{"formula": "Hf2SnO6", "sg": "P-3m1", "xc": "PBEsol", "calculated lowest direct band-gap energy E_dir [eV]": 3.071}
{"formula": "K2TeCl6", "sg": "Fm-3m", "xc": "LDA", "calculated lowest direct band-gap energy E_dir [eV]": 2.510}
{"formula": "AlInN₂", "sg": "P3m1, #156", "xc": "PBE", "calculated lowest direct band-gap energy E_dir [eV]": 0.313, "observed": "Al0.5In0.5N (alloy, wurtzite, P63mc): optical gap = 2.56 eV (film, sputtered on sapphire, degenerate n-type 10^20-10^21 cm-3, Burstein-Moss shifted)"}
{"formula": "Na4Mn4PAs3", "sg": "Pmm2", "case": "spins alternating (100) planes", "xc": "HSEsol", "calculated lowest direct band-gap energy E_dir [eV]": 1.789, "maximum local spin moment [μB]": 3.936}
{"formula": "S", "sg": "P3121", "case": "+1.6% biaxial strain in the (11-20) plane", "xc": "HSE06@PBE", "calculated lowest direct band-gap energy E_dir [eV]": 2.885}
{"formula": "Ca₂SrF₆", "sg": "I4/mmm, #139", "case": "+3% strain along [100], no Poisson relaxation", "xc": "HSE06@PBE", "calculated lowest direct band-gap energy E_dir [eV]": 9.233}
{"formula": "MgS (magnesium sulfide)", "sg": "P6₃mc, #186", "case": "(0001) plane strained biaxially by -1.5%", "xc": "HSE06@PBE", "calculated lowest direct band-gap energy E_dir [eV]": 4.547}
{"formula": "PbSiP2", "sg": "P3m1", "xc": "B3PW91", "calculated lowest direct band-gap energy E_dir [eV]": 1.956}